Calculated properties

Task: estimate the scalar-relativistic r2SCAN result for a single gas-phase pair of neutral Ti and Ag atoms (Φ = V/V$_{C}$, with V$_{C}$ the bare-nucleus Coulomb repulsion, lowest electronic state found) (remark: not checked against measurements; r2SCAN's free Ti atom has a configuration that isn't the lowest in CCSD(T)).
Answer: screening function at an interatomic distance of 1.5 Å 0.00137, screening function at an interatomic distance of 1.6 Å 0.000926, screening function at an interatomic distance of 1.8 Å 0.000351, screening function at an interatomic distance of 2 Å 3.4e-05, screening function at an interatomic distance of 2.2 Å -0.000143 and screening function at an interatomic distance of 2.4 Å -0.000239

Q: What does PBEsol (partly with r2SCAN force constants) + T-matrix and Boltzmann transport give for titanium substituting for magnesium (Ti$_{\mathrm{Mg}}$) in B1 MgO (+2 charge state, 1 × 10²⁰ defects per cm³, excluding phonon scattering by free carriers) (remark: the same calculation in r2SCAN missed its lab check on dopants that give free carriers; the defect's scattering is probably a little low)?
A: The defect contribution to the mean phonon scattering rate at 2 THz is 0.20 ns⁻¹, the defect contribution to the mean phonon scattering rate at 3 THz is 1.0 ns⁻¹, the defect contribution to the mean phonon scattering rate at 4 THz is 4.3 ns⁻¹, the defect contribution to the mean phonon scattering rate at 6 THz is 110 ns⁻¹, the defect contribution to the mean phonon scattering rate at 8 THz is 110 ns⁻¹ and the defect contribution to the mean phonon scattering rate at 12 THz is 170 ns⁻¹.

Q: What does transition-state theory on r2SCAN+rVV10 give for the reaction MoO2(acac)2 → MoO(acac)2* + O* (MoO2(acac)2 = bis(acetylacetonato)dioxomolybdenum) at a full inhibitor layer of butanethiol (bound by BuSH → C4H9S* + ½ H2; 5.9 per nm²) on bare Mo(110) (1.54 nm² cell, gas at 10 Pa) (remark: not checked against measurements; from a constrained structure, not a true saddle; with estimated vibrations)?
A: The log10(A / s⁻¹) for the reaction from the adsorbed state at 250 °C is 9.4 and the log10(k/s⁻¹) from the adsorbed state at 250 °C is -44.5.

Q: What does optB88-vdW//rev-vdW-DF2 give for SiH$_{2}$F$_{2}$(ads) → SiHF$_{2}$(ads) + H(ads) on Si-terminated tetragonal WSi$_{2}$(112) (remark: not checked against measurements)?
A: The ΔE$_{rxn}$ (species adsorbed separately) is -1.09 eV.

Task: estimate the PBEsol ΔSCF on r2SCAN+rVV10 geometries result for an Al atom (bonded to 3 Cl, and to 3 N of the surface) of intact adsorbed AlCl3 on AlN(0001) with 75% NH$_{2}$ and 25% NH$_{3}$ on the top-layer Al sites (at a coverage of 1.00/nm²) (remark: not checked against measurements; the slab has an unscreened polarization field).
Answer: Al 2p3/2 XPS peak shift in binding energy, referenced to Al with 3 bonded Cl neighbours in AlCl$_{3}$ vapour -5.02 eV

Q: What does r2SCAN ΔSCF on r2SCAN+rVV10 geometries give for a Ti atom (bonded to 4 F, and to Ir of the surface) of intact adsorbed TiF4 on bare Ir(111) (coverage 0.98 per nm²) (remark: its lab check passed, but had no case like this; its calibration, in a metal, may not carry over; less sure for a transition metal in a compound)?
A: The titanium 2p3/2 electron binding energy below the Fermi level after calibration against a single experimental peak is 456.10 eV.

Task: estimate the HSE06 ΔSCF on r2SCAN geometries result for a fluorine–fluorine defect pair (F$_{\mathrm{i}}$–F$_{\mathrm{i}}$) in ZnGaInO$_{4}$ [P2/m] (Ga and Zn ordered in rows, charge 0, on the O site with 2 Ga at 1.89 to 1.90 Å and 2 Zn at 1.99 to 2.34 Å, atom: O with 1 O at 1.47 Å, 1 Ga at 1.94 Å and 1 Zn at 1.95 Å, part of the defect) (remark: such values missed their lab check).
Answer: O 1s BE shift referenced to the mean over O sites in the pristine host 2.13 eV

Q: What does ωB97M-V without VV10//ωB97X-D3(BJ) give for gaseous Co(SiH3)(CO) (name: carbonyl(silyl)cobalt)?
A: The permanent electric dipole moment is 4.13 D.

Q: What does ωB97M-V//ωB97X-D3(BJ) give for the reactant complex of the gas-phase abstraction MoOCl3 + SiH3 → MoOCl2 + SiH3Cl (triplet) (remark: not checked against measurements)?
A: The H$_{rel}$ (298 K, separated reactants as zero) is -6.5 kJ/mol.

Q: What does r2SCAN+rVV10//rev-vdW-DF2 give for O atom transfer from adsorbed OSiO to the Si-terminated TaSi$_{2}$(10$\bar{1}$2) surface, leaving SiO* (remark: the same calculation in rev-vdW-DF2 missed its lab check)?
A: The activation barrier relative to the adsorbed reactant is 0.52 eV.

Q: What does scalar-relativistic r2SCAN give for a single gas-phase pair of neutral Ga and Pt atoms (lowest-energy state found, separate α and β spatial orbitals)?
A: The number of spin-up minus spin-down electrons with the atoms 0.8 Å apart is 1, the number of spin-up minus spin-down electrons with the atoms 0.9 Å apart is 1, the number of spin-up minus spin-down electrons with the atoms 1 Å apart is 1, the number of spin-up minus spin-down electrons with the atoms 1.1 Å apart is 1, the number of spin-up minus spin-down electrons with the atoms 1.2 Å apart is 1 and the number of spin-up minus spin-down electrons with the atoms 1.3 Å apart is 1.

Q: What does transition-state theory on optB88-vdW//r2SCAN+rVV10 give for RuO4 adsorbed on a full inhibitor layer of butylphosphonic acid (bound by BuPO3H2 + OH* → PC4H10O3* + H2O; 0.7 per nm²) on methylated a-SiO$_{2}$ slab modeling SiOCH, bearing 2.8 Si-CH$_{3}$ groups and 1.4 OH groups per nm² (supercell area 1.45 nm², p$_{gas}$ = 10 Pa) (remark: not checked against measurements; one patch of a glass that a learned potential made; the slab may have a lower form; with estimated vibrations)?
A: The log10(equilibrium coverage) of the molecularly adsorbed species at 250 °C, as a fraction of sites and with reactions neglected is -7.6.

Task: estimate the ωB97X-D3(BJ) result for the gas-phase oxidative addition RhCl(PF3)2 + SiH2Cl2 → RhH(SiHCl2)Cl(PF3)2.
Answer: q(Rh) (Hirshfeld, reactant 1) 0.13 e, length of the reacting Si–H bond in the second reactant 1.47 Å, MBO of the reacting Si–H bond in reactant 2 0.94 and silicon partial charge in reactant 2 (Hirshfeld scheme) 0.35 e

Q: What does ωB97X-D3(BJ) give for gaseous GaBr3⁺ (doublet, cation of: gallium tribromide)?
A: The shortest centre–ligand Ga–Br bond distance is 2.179 Å, the largest Ga–Br separation between centre and ligand is 2.303 Å, the smallest ∠(Br–Ga–Br) is 80 ° and the ∠(Br–Ga–Br)_max is 140 °.

Task: estimate the LAK ΔSCF on r2SCAN geometries result for a W atom (bonded to 2 O at 2.03 to 2.17 Å and 8 W at 2.62 to 3.20 Å; 4.6 Å from the defect's centre; in the electrode's outer plane) at Cl on O's site (1.8 Å into the amorphous Al2O3 from the electrode's outer plane) in a stack of amorphous Al$_{2}$O$_{3}$ capacitor with W(110) electrodes and 6.2 excess O atoms per nm² (remark: atoms' shifts narrowly missed their lab check; one small model of the interface; the stack has a lower, rebuilt form; includes a wider rearrangement of the stack; atoms move off their sites).
Answer: XPS binding-energy shift of W 4f from the same atom's defect-free value -0.58 eV

Task: estimate the RPBE//rev-vdW-DF2 result for the dissociation step *Co(CO)$_{2}$(NO) → *Co(CO)(NO) + *CO on the (110) facet of CoAl terminated by both Al and Co (remark: this method puts whole depositions too far uphill).
Answer: ΔE$_{rxn}$ (species adsorbed separately) -0.26 eV